Calculated properties

| Crystal | Space group | Theory | Remark | Result |
|---|---|---|---|---|
| AlInV2O8 | C2/m | r2SCAN | - | shear modulus (Hill average) 58.70 GPa; Young's modulus (Hill average) 148.4 GPa; energy of mixing from InVO4 and AlVO4 in the Cmcm structure -4.434 meV/atom; Poisson's ratio (Hill average) 0.264; longitudinal speed of sound in a polycrystal 6.569 km/s; transverse speed of sound in a polycrystal 3.720 km/s |
| Hg2ZnS3 | Cmc21 | SevenNet-l3i5 (machine-learned potential) | - | shear modulus (Hill average) 17.55 GPa; Young's modulus (Hill average) 47.50 GPa; Poisson's ratio (Hill average) 0.353; longitudinal speed of sound in a polycrystal 3.488 km/s; transverse speed of sound in a polycrystal 1.663 km/s; elastic Debye temperature 191.6 K |
| PdPtSe4 | P2_1/c | MACE-MPA-0 (machine-learned potential) | - | shear modulus (Hill average) 26.67 GPa; Young's modulus (Hill average) 72.00 GPa; Poisson's ratio (Hill average) 0.350; longitudinal speed of sound in a polycrystal 3.688 km/s; transverse speed of sound in a polycrystal 1.773 km/s; elastic Debye temperature 218.1 K |
| Fr9Bi2Sb | Immm | PET-MAD-S 1.6 (machine-learned potential) | doubtful: it relaxed to a cell whose proportions differ from the given one's by over 8% | shear modulus (Hill average) 4.96 GPa; Young's modulus (Hill average) 13.20 GPa; highest zone-centre vibration of the computed cell 78.48 cm⁻¹; Poisson's ratio (Hill average) 0.332; longitudinal speed of sound in a polycrystal 1.822 km/s; transverse speed of sound in a polycrystal 0.914 km/s |
| YSc4AlN6 | C2/m | PET-OMat-S+D3(BJ) (machine-learned potential) | - | shear modulus (Hill average) 145.8 GPa; Young's modulus (Hill average) 349.4 GPa; Poisson's ratio (Hill average) 0.198; longitudinal speed of sound in a polycrystal 9.164 km/s; transverse speed of sound in a polycrystal 5.622 km/s; elastic Debye temperature 821.1 K |
| Ru5Sn7 | I4mm | PBEsol | - | shear modulus (Hill average) 56.40 GPa; Young's modulus (Hill average) 149.9 GPa; elastic constant C11 233.6 GPa; elastic constant C12 115.8 GPa; elastic constant C13 108.3 GPa; elastic constant C33 191.0 GPa |
| FePt2Ni | I-4m2 | PET-OMat-S (machine-learned potential) | - | shear modulus (Hill average) 92.38 GPa; Young's modulus (Hill average) 240.8 GPa; elastic constant C11 269.5 GPa; elastic constant C12 178.0 GPa; elastic constant C13 158.0 GPa; elastic constant C33 313.2 GPa |
| Hf4NiSi | P4/mcc | PET-OMat-S (machine-learned potential) | - | shear modulus (Hill average) 43.00 GPa; Young's modulus (Hill average) 116.1 GPa; elastic constant C11 200.6 GPa; elastic constant C12 118.8 GPa; elastic constant C13 80.97 GPa; elastic constant C33 202.0 GPa |
| zincblende beryllium polonide | - | PBEsol | - | shear modulus (Hill average) 32.94 GPa; Young's modulus (Hill average) 81.46 GPa; elastic constant C11 83.03 GPa; elastic constant C12 35.77 GPa; elastic constant C44 41.15 GPa; Poisson's ratio (Hill average) 0.236 |
| Al2InSb3 | Cmc2_1 | PBEsol | - | shear modulus (Hill average) 25.54 GPa; Young's modulus (Hill average) 65.49 GPa; energy of mixing from InSb and AlSb in the P63mc structure -0.697 meV/atom; Poisson's ratio (Hill average) 0.282; Vickers hardness (empirical estimate) 3.857 GPa; longitudinal speed of sound in a polycrystal 4.194 km/s |
| Ru2Te3 | R-3 | PET-OMat-S (machine-learned potential) | - | shear modulus (Hill average) 29.39 GPa; Young's modulus (Hill average) 75.59 GPa; elastic constant C11 96.34 GPa; elastic constant C12 40.20 GPa; elastic constant C13 38.81 GPa; elastic constant C33 101.3 GPa |
| La6Sn3O2 | I4/mmm | SevenNet-0 (machine-learned potential) | - | shear modulus (Hill average) 18.27 GPa; Young's modulus (Hill average) 49.44 GPa; elastic constant C11 80.43 GPa; elastic constant C12 51.45 GPa; elastic constant C13 37.25 GPa; elastic constant C33 92.33 GPa |
| CoCu2 | I4/mmm | SevenNet-l3i5 (machine-learned potential) | - | shear modulus (Hill average) 52.49 GPa; Young's modulus (Hill average) 144.1 GPa; elastic constant C11 297.1 GPa; elastic constant C12 85.11 GPa; elastic constant C13 162.0 GPa; elastic constant C33 295.8 GPa |
| MnNi3Ga | C2/c | r2SCAN | doubtful | shear modulus (Hill average) 60.27 GPa; Young's modulus (Hill average) 161.7 GPa; Poisson's ratio (Hill average) 0.341; longitudinal speed of sound in a polycrystal 5.393 km/s; transverse speed of sound in a polycrystal 2.647 km/s; elastic Debye temperature 390.8 K |
| ScIrAl2 | Cmcm | SevenNet-0 (machine-learned potential) | - | shear modulus (Hill average) 21.20 GPa; Young's modulus (Hill average) 59.69 GPa; Poisson's ratio (Hill average) 0.408; longitudinal speed of sound in a polycrystal 4.402 km/s; transverse speed of sound in a polycrystal 1.736 km/s; elastic Debye temperature 227.0 K |
| Ag3ZnIn8 | Pm-3m | PET-OMat-S (machine-learned potential) | - | shear modulus (Hill average) 12.14 GPa; Young's modulus (Hill average) 32.98 GPa; elastic constant C11 52.26 GPa; elastic constant C12 31.94 GPa; elastic constant C44 13.68 GPa; Poisson's ratio (Hill average) 0.358 |
| TiVZn4 | P4/mmm | MACE-MPA-0 (machine-learned potential) | - | shear modulus (Hill average) 44.67 GPa; Young's modulus (Hill average) 117.0 GPa; elastic constant C11 158.7 GPa; elastic constant C12 56.63 GPa; elastic constant C13 93.78 GPa; elastic constant C33 116.8 GPa |
| GaAlSTeSe | P1 | PET-OMAD-S (machine-learned potential) | - | shear modulus (Hill average) 19.45 GPa; Young's modulus (Hill average) 47.20 GPa; highest zone-centre vibration of the computed cell 456.5 cm⁻¹; energy of mixing from GaAlSSe2 and GaAlSTe2 in the Cc structure 7.541 meV/atom; Poisson's ratio (Hill average) 0.213; longitudinal speed of sound in a polycrystal 3.512 km/s |
| SrCoAsO6 | P312 | PET-OMat-S+D3(BJ) (machine-learned potential) | - | shear modulus (Hill average) 42.02 GPa; Young's modulus (Hill average) 111.3 GPa; elastic constant C11 202.9 GPa; elastic constant C12 106.5 GPa; elastic constant C13 60.94 GPa; elastic constant C33 130.2 GPa |
| K2HgSnTe4 | I-42m | MACE-MPA-0 (machine-learned potential) | - | shear modulus (Hill average) 6.88 GPa; Young's modulus (Hill average) 17.85 GPa; elastic constant C11 19.70 GPa; elastic constant C12 12.15 GPa; elastic constant C13 7.18 GPa; elastic constant C33 44.02 GPa |
| KAgO2 | Cmcm | PBEsol | - | shear modulus (Hill average) 15.62 GPa; Young's modulus (Hill average) 40.55 GPa; Poisson's ratio (Hill average) 0.298; longitudinal speed of sound in a polycrystal 3.699 km/s; transverse speed of sound in a polycrystal 1.986 km/s; elastic Debye temperature 248.5 K |
| LiSiGeAs3 | Cc | r2SCAN | - | shear modulus (Hill average) 28.62 GPa; Young's modulus (Hill average) 72.74 GPa; energy of mixing from LiGe2As3 and LiSi2As3 in the Imm2 structure -1.725 meV/atom; Poisson's ratio (Hill average) 0.271; longitudinal speed of sound in a polycrystal 4.692 km/s; transverse speed of sound in a polycrystal 2.630 km/s |
| Zr2AsN | P4/mmm | PET-OMat-S (machine-learned potential) | - | shear modulus (Hill average) 86.14 GPa; Young's modulus (Hill average) 219.6 GPa; elastic constant C11 273.6 GPa; elastic constant C12 145.3 GPa; elastic constant C13 68.69 GPa; elastic constant C33 349.6 GPa |
| PtSnS | Pca2_1 | SevenNet-0 (machine-learned potential) | - | shear modulus (Hill average) 27.69 GPa; Young's modulus (Hill average) 77.15 GPa; Poisson's ratio (Hill average) 0.393; longitudinal speed of sound in a polycrystal 4.038 km/s; transverse speed of sound in a polycrystal 1.693 km/s; elastic Debye temperature 210.7 K |